Calculated properties

[ωB97M-V/SMD//B3LYP-D4] the second transition state in the aqueous cleavage of the Si-N bond of Si(CH3)(OH)2-NHSiH3 (a cluster model of SiCN) by water, 3 further explicit waters, in pure water, associative path; at this point: Si-N breaks and 2 H transfers: Si-N WBO (bond to leaving group) = 0.40, IAO atomic charge at the Si centre = 1.75 e, leaving-nitrogen IAO charge = -0.94 e
[ωB97M-V/SMD//B3LYP-D4] third transition state in the aqueous cleavage of the Si-N bond of Si(OH)3-NHSiH3 (a cluster model of silicon nitride) by water (helped by H2PO4⁻), 3 further explicit waters, etchant at 1 mol/L, associative path; at this point: Si-N breaks: Si-N WBO (bond to leaving group) = 0.19, IAO atomic charge at the Si centre = 1.89 e, leaving-nitrogen IAO charge = -0.98 e
[ωB97M-V/SMD//B3LYP-D4] silicon nitride cluster model Si(NH2)2(OH)-NHSiH3 in the second intermediate state of its Si–N bond-breaking reaction with aqueous NH2O⁻, 3 further explicit waters, etchant at 1 mol/L, associative path; at this point: adduct: Si-N WBO (bond to leaving group) = 0.31, IAO atomic charge at the Si centre = 1.76 e, leaving-nitrogen IAO charge = -0.96 e
[ωB97M-V/SMD//B3LYP-D4] second intermediate in the aqueous cleavage of the Si-N bond of SiF3-N(SiH3)2 (a cluster model of silicon nitride) by HF2⁻ with NH4⁺, 3 further explicit waters, etchant at 1 mol/L, its parts already together, associative path; at this point: adduct: Si-N WBO (bond to leaving group) = 0.60, IAO atomic charge at the Si centre = 1.94 e, leaving-nitrogen IAO charge = -1.33 e
[ωB97M-V/SMD//B3LYP-D4] the second transition state in the aqueous cleavage of the Si-N bond of Si(OH)3-NHSiH3 (a cluster model of silicon nitride) by H2F3⁻, 3 further explicit waters, etchant at 1 mol/L, associative path; at this point: Si-N breaks: Si-N WBO (bond to leaving group) = 0.21, IAO atomic charge at the Si centre = 1.93 e, leaving-nitrogen IAO charge = -0.98 e
[ωB97M-V/SMD//B3LYP-D4] first intermediate in the aqueous cleavage of the Si-N bond of SiH3-NHSiH3 (a cluster model of hydrogen-rich nitride or polysilazane) by F⁻, 3 further explicit waters, etchant at 1 mol/L, associative path; at this point: adduct: Si-N WBO (bond to leaving group) = 0.75, IAO atomic charge at the Si centre = 0.96 e, leaving-nitrogen IAO charge = -1.16 e, Si-F WBO (newly formed bond) = 0.23
[ωB97M-V/SMD//B3LYP-D4] the second intermediate in the aqueous cleavage of the Si-N bond of Si(NH2)F2-NH2 (a cluster model of silicon nitride) by OH⁻, 3 further explicit waters, etchant at 1 mol/L, associative path; at this point: adduct: Si-N WBO (bond to leaving group) = 0.42, IAO atomic charge at the Si centre = 1.89 e, leaving-nitrogen IAO charge = -0.78 e, Si-O WBO (newly formed bond) = 0.76
[ωB97M-V/SMD//B3LYP-D4] second intermediate in the aqueous cleavage of the Si-N bond of Si(OSiH3)(NH2)2-NHSiH3 (a cluster model of silicon oxynitride) by HF with H3O⁺, 3 further explicit waters, etchant at 1 mol/L, its parts already together, associative path; at this point: adduct: Si-N WBO (bond to leaving group) = 0.83, IAO atomic charge at the Si centre = 1.83 e, leaving-nitrogen IAO charge = -1.17 e, Si-F WBO (newly formed bond) = 0.47
[ωB97M-V/SMD//B3LYP-D4] fifth transition state in the aqueous cleavage of the Si-N bond of Si(NH2)F2-NHSiH3 (a cluster model of silicon nitride) by water (helped by H3PO4), 3 further explicit waters, etchant at 1 mol/L, associative path; at this point: Si-O breaks: Si-N WBO (bond to leaving group) = 0.50, IAO atomic charge at the Si centre = 1.92 e, leaving-nitrogen IAO charge = -0.93 e
[ωB97M-V/SMD//B3LYP-D4] first intermediate in the aqueous cleavage of the Si-N bond of Si(NHSiH3)3-NH2 (a cluster model of silicon nitride) by HF with HCl, 3 further explicit waters, etchant at 1 mol/L, its parts already together, associative path; at this point: adduct: Si-N WBO (bond to leaving group) = 0.44, IAO atomic charge at the Si centre = 1.75 e, leaving-nitrogen IAO charge = -0.77 e, Si-F WBO (newly formed bond) = 0.44
[ωB97M-V/SMD//B3LYP-D4] the first transition state in the aqueous cleavage of the Si-N bond of Si(NH2)2F-NH2 (a cluster model of silicon nitride) by acid hydrolysis with H3O⁺, 3 further explicit waters, etchant at 1 mol/L, associative path; at this point: Si-O forms: Si-N WBO (bond to leaving group) = 0.83, IAO atomic charge at the Si centre = 1.90 e, leaving-nitrogen IAO charge = -1.02 e, Si-O Wiberg bond order (forming bond) = 0.05
[ωB97M-V/SMD//B3LYP-D4] first intermediate in the wet etching of silicon nitride by OH⁻(aq), modeled as Si-N bond breaking in the Si(NHSiH3)F2-NHSiH3 cluster, 3 further explicit waters, etchant at 1 mol/L, associative path; at this point: adduct: Si-N WBO (bond to leaving group) = 0.70, IAO atomic charge at the Si centre = 1.85 e, leaving-nitrogen IAO charge = -1.18 e, Si-O WBO (newly formed bond) = 0.66
[ωB97M-V/SMD//B3LYP-D4] third transition state for Si–N bond cleavage by aqueous H3PO4 in the silicon nitride cluster model Si(NH2)F2-N(SiH3)2, 3 further explicit waters, etchant at 1 mol/L, associative path; at this point: Si-O forms: Si-N WBO (bond to leaving group) = 0.71, IAO atomic charge at the Si centre = 1.89 e, leaving-nitrogen IAO charge = -1.34 e, Si-O Wiberg bond order (forming bond) = 0.08
[ωB97M-V/SMD//B3LYP-D4] fourth transition state in the aqueous cleavage of the Si-N bond of Si(NH2)F2-NH2 (a cluster model of silicon nitride) by acid hydrolysis with H3O⁺, 3 further explicit waters, etchant at 1 mol/L, associative path; at this point: Si-O forms: Si-N WBO (bond to leaving group) = 0.49, IAO atomic charge at the Si centre = 1.93 e, leaving-nitrogen IAO charge = -0.76 e, Si-O Wiberg bond order (forming bond) = 0.16
[ωB97M-V/SMD//B3LYP-D4] third intermediate in the aqueous cleavage of the Si-N bond of Si(SiH3)(NH2)2-NHSiH3 (a cluster model of silicon-rich nitride) by H3PO4, 3 further explicit waters, etchant at 1 mol/L, associative path; at this point: adduct: Si-N WBO (bond to leaving group) = 0.42, IAO atomic charge at the Si centre = 1.36 e, leaving-nitrogen IAO charge = -0.94 e, Si-O WBO (newly formed bond) = 0.66
[ωB97M-V/SMD//B3LYP-D4] TS2 of Si-N scission by H3PO4(aq) (silicon nitride modeled as the cluster Si(OH)3-NH2), 4 further explicit waters, etchant at 1 mol/L, associative path; at this point: Si-N breaks: Si-N WBO (bond to leaving group) = 0.15, IAO atomic charge at the Si centre = 1.92 e, leaving-nitrogen IAO charge = -0.84 e
[ωB97M-V/SMD//B3LYP-D4] the second transition state in the aqueous cleavage of the Si-N bond of Si(NH2)2(OH)-NHSiH3 (a cluster model of silicon nitride) by water (helped by acetic acid), 3 further explicit waters, etchant at 1 mol/L, associative path; at this point: H transfer: Si-N WBO (bond to leaving group) = 0.76, IAO atomic charge at the Si centre = 1.76 e, leaving-nitrogen IAO charge = -1.19 e
[ωB97M-V/SMD//B3LYP-D4] intermediate in the aqueous cleavage of the Si-N bond of Si(OH)3-NHSiH3 (a cluster model of silicon nitride) by F⁻, no further explicit waters, etchant at 1 mol/L, associative path; at this point: adduct: Si-N WBO (bond to leaving group) = 0.72, IAO atomic charge at the Si centre = 1.86 e, leaving-nitrogen IAO charge = -1.20 e, Si-F WBO (newly formed bond) = 0.41
[ωB97M-V/SMD//B3LYP-D4] first saddle point along the Si–N bond-breaking path for Si(OH)3-NHCH3 (SiCN cluster model) + F⁻ in water, 3 further explicit waters, etchant at 1 mol/L, associative path; at this point: Si-F forms: Si-N WBO (bond to leaving group) = 0.72, IAO atomic charge at the Si centre = 1.86 e, leaving-nitrogen IAO charge = -0.85 e, Si-F Wiberg bond order (forming bond) = 0.21
[ωB97M-V/SMD//B3LYP-D4] first transition state in the aqueous cleavage of the Si-N bond of Si(NH2)-NH at a corner of the cage Si4(NH)6, whose other corners bear H (a cluster model of silicon nitride) by F⁻, 3 further explicit waters, etchant at 1 mol/L, associative path; at this point: Si-F forms: Si-N WBO (bond to leaving group) = 0.66, IAO atomic charge at the Si centre = 1.70 e, leaving-nitrogen IAO charge = -1.17 e, Si-F Wiberg bond order (forming bond) = 0.17
[ωB97M-V/SMD//B3LYP-D4] first intermediate in the aqueous cleavage of the Si-N bond of Si(NHSiH3)2(NH2)-NHSiH3 (a cluster model of silicon nitride) by F⁻, 3 further explicit waters, etchant at 1 mol/L, associative path; at this point: adduct: Si-N WBO (bond to leaving group) = 0.69, IAO atomic charge at the Si centre = 1.72 e, leaving-nitrogen IAO charge = -1.15 e, Si-F WBO (newly formed bond) = 0.36
[ωB97M-V/SMD//B3LYP-D4] first intermediate in the aqueous cleavage of the Si-N bond of Si(NH2)F2-NHSiH3 (a cluster model of silicon nitride) by HF with H3O⁺, 3 further explicit waters, etchant at 1 mol/L, its parts already together, associative path; at this point: adduct: Si-N WBO (bond to leaving group) = 0.81, IAO atomic charge at the Si centre = 1.93 e, leaving-nitrogen IAO charge = -1.19 e, Si-O WBO (newly formed bond) = 0.57
[ωB97M-V/SMD//B3LYP-D4] fourth transition state in the aqueous cleavage of the Si-N bond of SiF3-N(SiH3)2 (a cluster model of silicon nitride) by HCl, 3 further explicit waters, etchant at 1 mol/L, its parts already together, associative path; at this point: Si-Cl forms and H transfer: Si-N WBO (bond to leaving group) = 0.46, IAO atomic charge at the Si centre = 1.96 e, leaving-nitrogen IAO charge = -1.08 e, Si-Cl Wiberg bond order (forming bond) = 0.13
[ωB97M-V/SMD//B3LYP-D4] fifth transition state in the aqueous cleavage of the Si-N bond of Si(NH2)F2-NH2 (a cluster model of silicon nitride) by acid hydrolysis with H3O⁺, 3 further explicit waters, etchant at 1 mol/L, associative path; at this point: Si-N breaks and H transfer: Si-N WBO (bond to leaving group) = 0.08, IAO atomic charge at the Si centre = 1.96 e, leaving-nitrogen IAO charge = -0.85 e